Computed values

Crystal; Space group; Case; Theory; Remark; Result
α-cristobalite SiO2(101) with 4.9 single silanols per nm²; -; "reaction O-MoCl4* + H2O2 → O-MoCl3(OOH)* + HCl (co-reactant's ligand exchange; following O-H* + MoCl5 → O-MoCl4* + HCl; the grafted Mo is bonded to one O of the surface), 1.63 nm² cell"; r2SCAN+rVV10; the saddle may be that of another motion; "Bader charge of the reacting Mo atom at the transition state 2.30 e; Bader charge of the reacting Cl atom at the transition state -0.28 e"
TiRu; Pm-3m, no. 221; Ir_Ru, rich limits from the elemental reference phases or the onset of spontaneous vacancy formation, neglecting secondary compound phases; RPBE on r2SCAN geometries; not checked against measurements; "solution energy (Ru-rich, Ir from bulk Ir) -0.40 eV; solution energy (Ti-rich, Ir from bulk Ir) -1.88 eV"
pristine Ir(111); -; band of the symmetric C-H stretch of CH3 bonded to Ir (one mode per cell) at the reacting site after the step Pt(MeCp)Me3 → Pt(MeCp)Me2* + Me*, slab model with a cell area of 1.0 nm²; r2SCAN+rVV10; "other bonds also changed, which the equation doesn't show; the product may have lower forms"; "mean length of the stretching bonds 1.093 Å; Cartesian force constant between the bond's two atoms (along the bond) 29.9 eV/Å²"
sapphire (Al2O3); -; H_i-Zn_Al associate, charge -1, spin 1/2, about C3 symmetry, nucleus: Al with 6 O at 1.85 to 1.98 Å, 3.68 Å from the atom with the most spin, mean of 3 alike; HSE06; this charge is never the stable one; "quadrupole coupling eQVzz/h of ²⁷Al 2.07 MHz; field-gradient asymmetry η 0.43; net spin on the atom (in its Voronoi cell) 0.002 electrons; net s spin on the atom (in its PAW sphere) 0.001 electrons; net p spin on the atom (in its PAW sphere) 0.001 electrons"
single Co adatom on Ru-substituted Ta(110) (Ru in 1/4 of the top layer); -; -; PBEsol; "the same calculation in r2SCAN+rVV10 missed its lab check on metal adatoms; the added element's arrangement is assumed"; adsorption energy from the free atom (negative if bound) -5.220 eV
amorphous gallium-zinc oxide (1:1 Ga:Zn); -; "Zn atom (bonded to 4 O; 3.81 Å from the defect) at an O vacancy (charge +2; the missing O was bonded to 2 Ga and 1 Zn; nearest metals Zn at 2.0 Å, Ga at 2.2 Å, Ga at 2.9 Å, Zn at 3.3 Å and Ga at 3.5 Å)"; r2SCAN; "not checked against measurements; a learned potential made the glass; without the cell's charged background, about 0.2 eV higher per unit of positive charge; with the core hole its sign may differ"; "initial-state Zn 1s binding-energy shift (relative to its element's mean in the defect-free film) 0.05 eV; initial-state Zn 1s binding-energy shift (relative to the same atom without the defect) 0.06 eV"
C2H5 on Rh(111) in the presence of preadsorbed Cp (1.9 × 10¹⁴ cm⁻²); -; periodic surface cell of 1.57 square nanometres; RPBE//rev-vdW-DF2; "the same calculation in rev-vdW-DF2 missed its lab check on clean surfaces; the clean surface's cell may differ in width"; change in adsorption energy from the clean surface (positive if weaker) 0.08 eV
amorphous indium-zinc oxide (5:1 In:Zn); -; "O atom (neighbours In at 2.15 Å (which has 5 O), In at 2.19 Å (5 O), In at 2.23 Å (5 O), In at 2.62 Å (5 O); 1.94 Å from the defect) at an O vacancy (charge 0; the missing O was bonded to 4 In; nearest metals In at 2.0 Å, In at 2.1 Å, In at 2.3 Å, In at 2.4 Å and In at 3.5 Å), 1 eV line broadening, absolute energy scale set by the measured peak of ZnO"; LAK with a full core hole on r2SCAN geometries; "such values missed their lab check; a learned potential made the glass; it may ionize in a larger cell"; "onset of the O K-edge absorption (where the cross-section reaches 0.25 Mb) 530.81 eV; centroid of the O K-edge absorption (over 528 to 548 eV) 537.69 eV; peak energy of the O K-edge absorption (1st of 2 peaks) 532.8 eV; peak energy of the O K-edge absorption (2nd of 2 peaks) 538.1 eV"
shorted FeCAP made of (001)-oriented Pca21 Hf0.5Zr0.5O2 and (111)-oriented, titanium-terminated TiN electrodes; -; 8 cation planes thick, ordered alloy, rock-salt TiN strained to fit the film, abrupt single-domain model, polarization counted from cubic fluorite, with V in place of all the outermost cations and 1/2 O added for each outermost cation at its top interface, polarized away from the top interface, at the interface that the polarization points away from; r2SCAN+rVV10; "not checked against measurements; some inner layers became distorted; the film reconstructed here"; "distance from the film's outermost cations to the electrode's first plane 2.55 Å; buckling of the electrode's first plane 0.18 Å; Bader charge of the nearer half of the electrode 10.67 e/nm²; mean Bader charge of the film's outermost O -1.32 e; greatest height of the film's O beyond its outermost cations 1.50 Å"
clean (001) face of TiSi2 in the C54 structure; -; "surface Ti atom (bonded to 7 Si, and to N of the adsorbate; 0.2 Å above the adsorbate-free surface's top heavy atom) beside reacted HfCp(NMe2)3 (split into C6H18HfN3 (on Si and Ti) and C5H5 (on Ti)), adsorbed at a surface density of 0.64 × 10¹⁴ per cm²"; r2SCAN ΔSCF on r2SCAN+rVV10 geometries; "its lab check passed, but had no case like this; the thin slab distorts; the surface is metastable, as it has a lower form; its calibration, in a metal, may not carry over; other products may be lower"; core-level Ti 2p3/2 binding energy (from the Fermi level, calibrated to one measured line) 454.06 eV
TiN(111), with a full layer of NH in the places of the next N; -; "surface N atom (bonded to H and 3 Ti, and to Ga of the adsorbate; 0.2 Å above the adsorbate-free surface's top heavy atom) beside the adsorbed product of the step N-H* + GaMe3 → N-GaMe2* + CH4, coverage 1.08 per nm²"; r2SCAN+rVV10; "an idealized termination; the product may have lower forms"; "bond length N-H 1.02 Å; shortest bond length N-Ti 2.09 Å; longest bond length N-Ti 2.25 Å; bond length N-Ga (to the adsorbate) 2.19 Å"
monoclinic ZrO2; -; H_i-Al_Zr associate, charge -1, spin 1/2, about C1 symmetry, nucleus: Zr with 7 O at 2.03 to 2.31 Å, 3.92 Å from the atom with the most spin; HSE06; "hardly checked against measurements for such a metal; this charge is never the stable one; much of the isotropic part may be the PAW potential's error; the isotropic part is numerically unsure by about 3 MHz; the orbital term is left out, and may be large; the isotropic part lacks core polarization"; isotropic ⁹¹Zr hyperfine coupling a 6.16 MHz
ZnO; -; Te_O, net spin moment: 1 μB for charge +1, 0 μB for charge 0; r2SCAN + one-dimensional multiphonon theory with HSE06 coupling; "depends on where the coupling is taken; such values missed their lab check badly, and real capture can be far faster"; direct multiphonon capture cross-section at 300 K (hole capture at charge 0) 1.4e-16 cm²
non-crystalline InGaZnO4; -; "O atom (bonded to 3 In; 3.28 Å from the defect) at an O vacancy with one H 2.2 Å away (charge -1; as H on metal; the missing O was bonded to 1 In, 1 Ga and 1 Zn; the metals nearest to the vacant site are In at 1.6 Å, Ga at 1.7 Å, Zn at 2.5 Å, Zn at 2.7 Å and Ga at 3.7 Å)"; LAK on r2SCAN geometries; "such values missed their lab check; a learned potential made the glass; metals trap two of the electrons, and in HSE06 such forms are almost never as stable as charge +1"; quadrupole coupling C_Q of ¹⁷O 5.06 MHz
solution-phase reaction HCl + Al(OH)2(OAlCl2(H2O))(H2O) → AlCl3(H2O) + Al(OH)3(H2O) (H2O solvent); -; 1 M undissociated species in pure water, implicit solvent only; LC-ωPBE-D3(BJ)/SMD//B3LYP-D4; checked against only a few measurements; Gibbs energy of reaction at 25 °C 14.1 kJ/mol
clean MgO(100); -; ligand transfer O* + POCl3 → O-POCl2* + Cl*, which hands Cl to a top Mg atom (originally bonded to 5 O), in-plane supercell area: 1.41 nm2; transition-state theory on HSE06-D3(BJ)//r2SCAN+rVV10; "not checked against measurements; a lower path may exist"; "log10 of the rate constant of crossing the barrier in s⁻¹ (from the start of the path, 150 °C) 8.7; log10 of the rate constant of crossing the barrier in s⁻¹ (from the start of the path, 250 °C) 9.4; log10 of the rate constant of crossing the barrier in s⁻¹ (from the start of the path, 350 °C) 9.8"
monoclinic HfO2; P21/c; S on O's site next to Sr on Hf's site, charge -1, spin 1/2, on the O site with 3 Hf at a mean 2.08 Å, about C1 symmetry, nucleus: O with 3 Hf at 2.06 to 2.25 Å and 1 S at 2.33 Å, 2.33 Å from the atom with the most spin; r2SCAN on HSE06 geometries; "this charge is never the stable one; in a test radical the isotropic part was over 25% off the all-electron value"; "isotropic ¹⁷O hyperfine coupling a -69.4 MHz; axial ¹⁷O hyperfine coupling b (A∥ = a + 2b) -46.4 MHz"
Σ3 (111)[1-10] symmetric tilt grain-boundary diffusion of the substitutional S–vacancy pair, vacancy on Ru sites, in CsCl-type RuAl; -; -; PBEsol; "not checked against measurements; the defect's lowest form includes an antisite, and might come apart"; segregation energy from the same defect in bulk RuAl (negative if bound) -1.38 eV
the sublimation 1/2 Cu2(C6H6F9O3P)4(O2CCF3)2(s) → CuC14F21H12O8P2(g) (C6H6F9O3P has SMILES FC(F)(F)COP(OCC(F)(F)F)OCC(F)(F)F); -; molecular crystal, space group P21/c, 2 formula units per primitive cell, an ordered model of a disordered crystal; rev-vdW-DF2; "this method missed its lab check on differences between like compounds; probably too high, as the crystal has no thermal expansion or disorder; a very soft mode may overstate the entropy and pressure"; sublimation entropy at 298 K and 1 bar 322 J/(mol K)
wurtzite GaN; P63mc; Al on Ga's site next to B on Ga's site, charge +1, Cs symmetry; r2SCAN; further local modes may be missing; "mean distance from B to 3 N neighbours (for the defect's B) 1.532 Å; mean distance from Al to 4 N neighbours (for the defect's Al) 1.881 Å; net spin moment 1 μB"
CH2OH adsorbed on Ru(0001) precovered with 2,4-dimethylpentadienyl at 1.3 per nm²; -; 1.59 nm² cell, dmpd: 2,4-dimethylpentadienyl; r2SCAN+rVV10//rev-vdW-DF2; "the same calculation in rev-vdW-DF2 missed its lab check on clean surfaces; the clean surface's cell may differ in width"; change in adsorption energy from the clean surface (positive if weaker) 0.21 eV
the reaction CH3OH* → CH3* + OH* on Mo(110) precovered with 2.7 CH2CHCH2 per nm²; -; 1.12 nm² cell; optB88-vdW//rev-vdW-DF2; "the same calculation in rev-vdW-DF2 missed its lab check on clean surfaces' barriers; any barrier to entering the layer is left out; only an estimate, as no saddle converged"; energy of the transition state relative to the gas-phase reactant 0.12 eV
ZrHfO4; Pc, no. 7; H_i-F_O associate, 1Hf+2Zr-coordinated O site (mean 2.11 Å), net spin polarization 1 μB in the +1 charge state and 0 μB in the 0 charge state, +1 state taken in its metastable configuration; HSE06; one charge is never the lowest (negative U); "mass-weighted displacement ΔQ between the charge states (+1/0) 3.34 amu^½ Å; largest displacement of an atom between the charge states (+1/0) 0.53 Å"
Si(110):H (1 H per top Si); -; etch step (*Si)(*SiH)2Si• + FNO(g) → (*Si)(*SiH)2SiF + NO(g) (the dangling bond taking F from FNO), lateral cell size: 1.25 nm²; RPBE//r2SCAN+rVV10; "r2SCAN+rVV10 missed its lab check on barriers; other bonds change too; semilocal DFT tends to lower or remove radicals' barriers"; transition-state energy (relative to the separated reactants) -0.46 eV
H* on I-precovered, Al/Sc-terminated Al3Sc(111) (5.2 I/nm²); -; periodic surface cell of 1.16 square nanometres; rev-vdW-DF2; -; "net Bader charge on the adsorbate -0.83 e; work function change on adsorption 0.03 eV; highest harmonic wavenumber of the adsorbate 1097 cm-1"
reaction CH2C(CH2)NC* → CH2CCH2* + CN* on Ni-terminated δ-Ni2Si(100) (axes b < a < c) precovered with 7.6 Si per nm²; -; periodic surface cell of 1.05 square nanometres; RPBE//rev-vdW-DF2; not checked against measurements; reaction energy (each species adsorbed separately) 0.18 eV
beta-Ga2O3 (010) (clean surface); -; "O atom (bonded to H and C; donating an H bond to O) of intact adsorbed acetylacetone (enol), adsorbed at a surface density of 0.73 × 10¹⁴ per cm²"; HSE06 ΔSCF on r2SCAN+rVV10 geometries; "not checked against measurements; the surface is metastable, as it has a lower form; at best metastable, as a reacted form is lower; a bond of the surface opens"; core-level O 1s binding-energy shift (relative to O bonded to H and C in gaseous Hacac) -1.32 eV
bismuth at the Σ7 (321)[-111] symmetric tilt grain boundary in fcc copper; -; 1 solute atom per 0.96 nm²; PBEsol; the same calculation in r2SCAN missed its lab check; segregation energy from a substitutional site in bulk Cu (negative if bound) (most stable site) -1.26 eV
bare hexagonal La2O3(0001); -; intact adsorbed HfCp(NMe2)3, coverage 0.83 per nm²; r2SCAN on r2SCAN+rVV10 geometries; -; shift of the vacuum level by the adsorbate (relative to the adsorbate-free surface) -0.08 eV
reaction HiPr-amd* → iPr-amd* + H* on Ni/Si-terminated NiSi(010) (axes b < a < c); -; HiPr-amd: N,N'-diisopropylacetamidine, iPr-amd: N,N'-diisopropylacetamidinate; harmonic transition-state theory on r2SCAN+rVV10//rev-vdW-DF2; the same calculation in rev-vdW-DF2 missed its lab check on barriers; "log10 of the forward rate constant in s⁻¹ (200 °C) 3.0; log10 of the forward rate constant in s⁻¹ (300 °C) 4.8; log10 of the forward rate constant in s⁻¹ (400 °C) 6.0; log10 of the backward rate constant in s⁻¹ (300 °C, per site at unit coverages) -0.8; log10 of the reaction probability per collision from the gas (300 °C) 0.0"
Sb-site-doped InSb (F-43m) with 9.0×10²⁰ C atoms per cm³ (6.25% of that sublattice); -; ordered neutral dopants, r2SCAN+rVV10 lattice parameters of the pristine host, spin-orbit coupling neglected; r2SCAN; "the same calculation in HSE06 missed its lab check; the doped cell's gap is inverted"; computed change in the band gap on doping (between the host-like band edges) -0.344 eV
gaseous RhCl2F; -; -; PW6B95-D3(BJ)//ωB97X-D3(BJ); -; energy of the singlet relative to the triplet 23.9 kJ/mol